SnSiO4 (I41/amd)
functional: r2SCAN
magnetic moment: 0.00 μB per atom

FeMoO4Cl (P4/nmm)
functional: r²SCAN+U+rVV10
elongation of the equilibrium shape: 1
flatness of the equilibrium shape: 1.47
share of the equilibrium shape on its main form of face: 31 %
mean surface energy of the equilibrium shape: 0.43 J/m²
formation energy of a 5 nm particle: -1.617 eV per atom
sphericity of the equilibrium shape: 0.90

AgCO3 (Cmcm)
functional: r2SCAN
volume: 13.7 Å³ per atom

HgAl2Se2 (P-3m1)
functional: r²SCAN+rVV10
magnetic moment: 0.00 μB per atom

Y3Pd (Pnma), (010) surface
functional: r2SCAN
surface energy: 1.10 J/m²

V6Ni16Si7 (Fm-3m), interstitial B
functional: r2SCAN
remark: in a cell of 29 atoms
binding energy of one added B atom: 1.36 eV
volume that one added B atom takes up: 0.4 Å³

Zr3Ge (P42/n)
functional: r²SCAN, harmonic
lowest optical phonon at Γ (negative if imaginary) by r2SCAN: 62 cm⁻¹
highest phonon at Γ without the LO shift by r2SCAN: 244 cm⁻¹
lowest phonon among the waves that double the cell (negative if imaginary) by r2SCAN: 40 cm⁻¹
most imaginary phonon (negative, or 0 if there is none) by r2SCAN: 0 cm⁻¹
top of the phonon spectrum by r2SCAN: 244 cm⁻¹
mean phonon frequency by r2SCAN: 154 cm⁻¹

Zn (R-3m)
functional: r²SCAN+rVV10
shear modulus: 44 GPa
Young's modulus: 112 GPa
experiment: Zn (P63/mmc): Young's modulus 108 GPa (polycrystal, 296 K, pure, soft, cast); Zn (hcp, P63/mmc): shear modulus 37.3 GPa

Ag6Mo2O9 (R-3m)
functional: r²SCAN+U
density: 6.34 g/cm³

Mg2Cr8Pd9Pt4Cd (P4/mmm)
functional: r²SCANh
formation energy: -0.42 eV per atom

GaSi3Sb (Cc)
functional: r²SCAN+rVV10
density: 3.96 g/cm³
energy above competing phases: 118 meV/atom
cohesive energy: 4.02 eV/atom

Li3Rh4AgCd4Sn4 (P-43m)
functional: HSE06
calculated band gap: 0.00 eV

Mg2HfSn3I14 (P1)
functional: HSE06
calculated least direct gap: 2.49 eV
density: 4.34 g/cm³

MnIr2 (I4/mmm)
functional: r2SCAN
density: 17.60 g/cm³
energy above competing phases: 49 meV/atom
cohesive energy: 6.10 eV/atom
states at Fermi level: 0.68 per eV per atom

Li2CdTiTe4 (I-42m)
functional: r²SCAN+rVV10
magnetic moment: 0.00 μB per atom

FeCo2Pt3 (Cmmm)
functional: r2SCAN
formation energy: -0.23 eV per atom